First-principles data

Formula	Symmetry	Case	Functional	Remark	Result
LaBrI2	-	S substituting for Br in a sheet, 1 in 8	DFT-HSE06	doubtful	largest single-site spin moment (m_max) 0.709 μB
TiMn2Ga5 (100) surface	I4/mmm	slab thickness = 5.7 Å	PBEsol+DMFT	-	theoretical energy gap 0.0 eV
Ba2CoNiGa4	P-1	-	HISS	-	mean density of states in a window of roughly ±0.4 eV centred on EF 0.477 states/eV per atom
Ta3In	-	(110) film, about 7 Å thick, with Mg for the outermost In	DFT-PBEsol	-	mean nearest-neighbour distance 2.775 Å; z_max − z_min of the atomic positions 5.449 Å; distance from a substituent to the closest unsubstituted atom of the slab 3.037 Å
PdNiIn2 (110) surface	Fm-3m	slab thickness = 9.0 Å	DFT-PBEsol	-	mean density of states in a window of roughly ±0.2 eV centred on EF 0.475 states/eV per atom
YCuO3	Pnma	-	GAM	-	theoretical gap between the highest occupied and lowest unoccupied levels 0.158 eV
Ca2HfZrSb4	P2/m	-	DFT-r2SCAN	-	mean density of states in a window of roughly ±0.4 eV centred on EF 0.207 states/eV per atom
Ti4N3	I4/mmm	(100) surface, 6.3 Å film	DFT-r2SCAN	-	vacuum work function 2.9 eV
BaCu2Te2 (010) surface	Pnma	slab thickness = 4.4 Å	DFT-r2SCAN	-	specific surface energy 0.4 J/m²
Ca6AuZn5 (010) surface	Cmmm	slab thickness = 15.3 Å	BEEF-vdW	doubtful: it includes the strain energy of another functional's geometry	specific surface energy 0.7 J/m²
Ta2Ru3IrAl2	P4mm	-	DFT-PBEsol	-	mean density of states in a window of roughly ±0.4 eV centred on EF 0.534 states/eV per atom
KAcSeTe (11-20) surface	R3m	slab thickness = 9.3 Å	DFT-PBEsol	-	electron affinity (EA) 2.4 eV